DFT results

1. product complex of the gas-phase reaction HfCpCl3 + SiH(OSiH3)3 → Hf(Si(OSiH3)3)Cl3 + CpH, singlet; second reactant: a molecular model of a hydride; surface modeled: silica: ωB97X-D3(BJ) Hf-C distance (bond that the reaction breaks) 2.94 Å, Hf-C Mayer bond order (bond that the reaction breaks) 0.36, H-Si distance (bond that the reaction breaks) 2.99 Å, H-Si Mayer bond order (bond that the reaction breaks) 0.00, Hf-Si distance (bond that the reaction forms) 2.62 Å, Hf-Si Mayer bond order (bond that the reaction forms) 0.84
2. the transition state of the gas-phase reaction HfCp2Cl2 + HOSiH2OSiH2OH → Hf(OSiH2OSiH2OH)CpCl2 + CpH, singlet path; second reactant: a molecular model of a pair of neighbouring silanols; surface modeled: silica: ωB97X-D3(BJ) Hf-C distance (breaking bond) 2.54 Å, Hf-C Mayer bond order (breaking bond) 0.82, H-O distance (breaking bond) 1.28 Å, H-O Mayer bond order (breaking bond) 0.32, Hf-O distance (forming bond) 2.09 Å, Hf-O Mayer bond order (forming bond) 0.65